DFT results

an O vacancy in amorphous In-Ga-Zn oxide (In:Ga:Zn = 1:4:1), mean over 6 sites with 3 Ga around the O site, Fermi level at the conduction band minimum, against ½O2; hybrid DFT (HSE06) (remark: a learned potential made the glass; not checked against measurements); formation energy of the defect in the +2 charge state: 4.09 eV
CH3N(CH2)CH2C(CH2)O adsorbed on Cu(111); optB88-vdW//rev-vdW-DF2 (remark: the same calculation in rev-vdW-DF2 missed its lab check); formation energy relative to CH$_{4}$(g), H$_{2}$O(g), NH$_{3}$(g) and H$_{2}$(g): 5.76 eV
O vacancy in the interfacial region of orthorhombic Hf$_{0.5}$Zr$_{0.5}$O$_{2}$(100) on amorphous SiO$_{2}$, 4.5 Å into the orthorhombic Hf0.5Zr0.5O2 from interface 2, at a site bonded to 1 Hf + 2 Zr, Fermi level at the VBM of orthorhombic Hf0.5Zr0.5O2, against O2 molecules; HISS (remark: one site in one model; not checked against measurements); formation energy, charge state +2: -2.07 eV; formation energy, charge state +1: 2.24 eV; formation energy, charge state 0: 6.93 eV; formation energy, charge state -1: 12.79 eV; formation energy, charge state -2: 18.72 eV
PO adsorbed on Rh(211); RPBE//rev-vdW-DF2 (remark: the same calculation in rev-vdW-DF2 missed its lab check); formation energy (gas-phase references: H$_{2}$O, PH$_{3}$, H$_{2}$): -1.95 eV